| crystal | space group | theory | average volume per atom [Å³/atom] |
|---|---|---|---|
| orthorhombic Cu2CdO3 | Pmmn | DFT (PBEsol) | 11.8 |
| tetragonal Au3AgZr8Hf4 | I4/mmm | DFT (PBEsol) | 20.6 |